Computed values

a (001)-oriented NaCl-type LaSb surface (t_film = 19.6 Å) was studied in rev-vdW-DF2 (remark: doubtful), where its density of states within about 0.2 eV of the Fermi energy equals 0.103 states/eV per atom.

Within PW91, a neutral Ge vacancy in GeSi2C2Sn [P3m1] (24-atom cell) is found to have a density of states within about 0.4 eV of the Fermi energy of 0.191 states/eV per atom.

Within PET-OMat-S (machine-learned potential), Ge5Si7 [Cm] is found to have an E_f of 0.02 eV atom⁻¹.

The (10-10) surface of ZrTi2C3 [P-3m1] (5.5 Å film) was studied in r²SCAN (remark: doubtful: it includes the strain energy of another functional's geometry), where its specific surface energy equals 4.10 J/m^2.